* monolayer α-In2Se3-type AlGaTe3 whose planes run Te, Al, Te, Ga, Te from the bottom, the polar form is the one with its fourfold metal below, in a form with sixfold metals and the middle anion off-centre, on the polar form's lattice: r2SCAN+rVV10 (remark: not checked against measurements; the gap closes away from the polar form, so it's sensitive to the k-mesh; the polar form is unstable) energy measured from that of the polar configuration 1.12 meV per 5-atom cell
* an α-In2Se3-type monolayer of In2S3, at -2% biaxial strain, in a form with sixfold metals and the middle anion off-centre, on the polar form's lattice: DFT-LDA (remark: not checked against measurements) energy measured from that of the polar configuration -105.86 meV per 5-atom cell